Calculations on PdO2 (space group Cmce) with r2SCAN+SOC yield a VB spin splitting of 0.00 meV, a k-linear spin-splitting coefficient of the valence band of 0.00 eV Å, a CB spin splitting of 0.00 meV and a k-linear conduction-band spin-splitting coefficient of 0.00 eV Å. Calculations on Br₂ClHRb₄ (space group P2/m, no. 10) with r2SCAN+rVV10 yield an electron effective mass m* of 1.30 m_e. Calculations on BCo₃MnY (space group P6/mmm, no. 191) with r2SCAN yield a modulus of rigidity of 44.7 GPa, a modulus of elasticity of 121 GPa, a Poisson's ratio (μ) of 0.35, a mass density of 7.09 g/cm3, a bulk modulus (K) of 133 GPa and a universal anisotropy index A^U of 3.8. With r2SCAN+rVV10 shifted to the HSE06 gap, we obtain for C12H7CuN6O2 (space group P21) a zero-frequency electronic refractive index of 1.92, an optical permittivity ε_opt of 3.68, a real part of the complex refractive index at 589 nm of 2.22, a long-wavelength refractive-index anisotropy of 0.077, a Δn(589 nm) of 0.368 and a direct-transition absorption onset at α = 1 × 10⁴ cm⁻¹ of 2.47 eV. With r2SCAN, we obtain for NaSb3O4Cl2 (space group Amm2) a CB effective mass m_n* within the layers of 0.46 m_e, an n-type DOS effective mass of 0.71 m_e, a N_c at room temperature of 1.5e+19 per cm³, a CB1–CB2 separation of 0.71 eV, a hole mass of 1.2 m_e and a hole effective mass parallel to the layers of 0.93 m_e. Calculations on Ir₂MnZr₃ (space group Cmmm, no. 65) with r2SCAN yield a shortest Zr–Mn distance of 2.76 angstrom and a shortest Zr–Ir distance of 2.83 angstrom. Calculations on AcHLiN (space group P4/nmm, no. 129) with r2SCAN yield an actinium 6d occupation number per atom of 1.6, a mean energy of the filled actinium 6d states measured from the valence band edge of -2.26 eV, an actinium 5f occupation number per atom of 0.5, a mean energy of the filled actinium 5f states measured from the valence band edge of -2.18 eV, a nitrogen 2p occupation number per atom of 4.0 and a mean energy of the filled nitrogen 2p states measured from the valence band edge of -1.32 eV. Calculations on CuGa₃Pr (space group I4mm, no. 107) with r2SCAN yield an enthalpy of formation of -0.59 eV atom⁻¹. With r2SCAN, we obtain for HfP₄YZr₂ (space group P2/m, no. 10) a calculated bandgap of 0.00 eV. Calculations on V₅W₄Zn (space group P4/mmm, no. 123) with r2SCAN yield an incompressibility of 210 GPa. With r2SCAN+U, we obtain for FeKMo₂O₈ (space group C2/c, no. 15) a ⟨V_Bader⟩(K) of 19.5 Å3, a ⟨V_Bader⟩(Fe) of 7.4 Å3, a ⟨V_Bader⟩(Mo) of 11.3 Å3 and a ⟨V_Bader⟩(O) of 17.8 Å3. Calculations on GaNiPdSr (space group R3m, no. 160) with r2SCAN yield an interband imaginary permittivity ε″ at 3 eV of 6.5 and an interband imaginary permittivity ε″ at 5 eV of 3.6. With HSE06, we obtain for C₁₂H₁₈ (space group P1̄, no. 2) a calculated E_g^dir of 5.08 eV and a calculated E_g^SOC of 4.88 eV. With r2SCAN, we obtain for B₂CrV₂ (space group P4/mbm, no. 127) an incompressibility of 264 GPa. With r2SCAN, we obtain for Pd₃RhSi₂ (space group Pmc2₁, no. 26) a mean Bader effective charge Q_B of Rh of -0.37 e, a mean Bader effective charge Q_B of Pd of -0.47 e and a mean Bader effective charge Q_B of Si of 0.89 e. Calculations on Co₂Ge₂Zr (space group I4/mmm, no. 139) with r2SCAN yield a mean Bader effective charge Q_B of Zr of 1.66 e, a mean Bader effective charge Q_B of Co of -0.29 e and a mean Bader effective charge Q_B of Ge of -0.54 e. With r2SCAN+rVV10, we obtain for C₁₂H₂₁NO₃S (space group P2₁, no. 4) a distance to the convex hull of 168 meV atom⁻¹, an E_coh of 4.39 eV atom⁻¹ and a mass density of 1.32 g/cm3. Calculations on C₁₂H₁₉N₃O₅ (space group C2, no. 5) with r2SCAN+rVV10 yield a b-axis hole mass m_h,b of 4.8 m_e and a hole effective mass at 12° from the normal to the ab plane of 31 m_e. Calculations on Ca₁₂Sr₃Zn (space group P4/mmm, no. 123) with r2SCAN yield a luminous transmittance of a 10 nm thick film of 64 %, a width of the hyperbolic region of 0.00 eV and a mean imaginary part of the interband dielectric function from 800 to 2500 nm of 22. Calculations on Au₄In₉Y₁₁ (space group Cmmm, no. 65) with r2SCAN yield a net magnetization of 0.01 μB per atom. Calculations on vanadium dioxide(B) (space group C2/m, no. 12) with r2SCAN+U yield an interband imaginary permittivity ε″ at 0.5 eV of 3.7, an interband imaginary permittivity ε″ at 0.75 eV of 4.1, an interband imaginary permittivity ε″ at 1 eV of 8.3, an interband imaginary permittivity ε″ at 1.25 eV of 4.1, an interband imaginary permittivity ε″ at 1.5 eV of 3.0 and an interband imaginary permittivity ε″ at 2 eV of 3.0. With r2SCAN+rVV10, we obtain for CsK2AsS4 (space group I-42m) a shortest As–S distance of 2.17 angstrom, a shortest K–S distance of 3.06 angstrom and a shortest Cs–S distance of 3.61 angstrom. With r2SCAN, we obtain for CuMgPt₂ (space group Cmmm, no. 65) a platinum 5d occupation number per atom of 9.3, a normalized first moment of the occupied Pt 5d projected density of states about E_F of -3.10 eV, a copper 3d occupation number per atom of 9.7 and a normalized first moment of the occupied Cu 3d projected density of states about E_F of -2.39 eV. Calculations on C₉H₇ClF₃NO₄S (space group P1̄, no. 2) with r2SCAN+rVV10 yield a K/G of 2.41, a longitudinal sound velocity of 3.20 km s⁻¹, a shear sound velocity of 1.65 km s⁻¹, an average sound velocity of 1.85 km s⁻¹, a characteristic Debye temperature Θ of 249 K and an amorphous limit of the lattice thermal conductivity of 0.74 W/(m K).